Computed values

Q: What does r²SCAN give for CoFe$_3$Hf$_2$ [P6$_3$/mmc, #194]?
A: The calculated density is 11.22 g/cm³, the formation energy ΔE$_{cp}$ relative to the most competing phases is 28 meV per atom, the cohesive energy E$_c$ is 5.50 eV per atom and the DOS at the Fermi level is 0.59 per eV per atom.

Task: estimate the r²SCAN result for MnNaTe$_2$ [R-3m, #166].
Answer: largest atom-resolved magnetic moment 4.17 Bohr magnetons, saturation magnetic polarisation J$_s$ 0.43 T, modulus of the electron spin polarization P(E$_F$) 97 % and energy of the lowest non-ferromagnetic order relative to the ferromagnetic state 18 meV per magnetic atom

Task: estimate the Boltzmann equation in r2SCAN result for O$_4$SbSc [I4$_1$md, #109] (temperature: 300).
Answer: orientation-averaged phonon thermal conductivity at room temperature from r²SCAN Boltzmann transport calculations 19.65 W/(m·K), worst-direction phonon thermal conductivity k$_{ph}$ at room temperature (Boltzmann transport, r2SCAN) 18.42 W/(m·K), lattice thermal conductivity anisotropy ratio κ$_{max}$/κ$_{min}$ at room temperature (BTE, r2SCAN) 1.20, average phonon linewidth-to-frequency ratio at room temperature from the Boltzmann transport equation with r2SCAN 1.09 % and fraction of the phonon thermal conductivity carried by interband tunneling at room temperature (r2SCAN BTE) 2.04 %

Task: estimate the Boltzmann equation in PET-MAD, on a structure that the potential relaxed and DFT didn't result for BPO4 [I-4] (temperature: 300).
Answer: off-diagonal share of the lattice thermal conductivity at room temperature in an MLIP-based BTE calculation 0.50 %, four-phonon scattering fraction for heat-carrying phonons at room temperature (BTE, MLIP) 9.8 %, phonon MFP at 50% of cumulative κ$_L$ at room temperature from the Boltzmann transport equation with an MLIP 41.4 nm, κ$_{lat}$ (a axis, 300 K, MLIP-BTE) 47.10 W/(m·K), κ$_{ph}$,b (300 K, MLIP + BTE) 47.10 W/(m·K) and lattice thermal conductivity along [001] at room temperature obtained by solving the BTE with MLIP force constants 39.59 W/(m·K)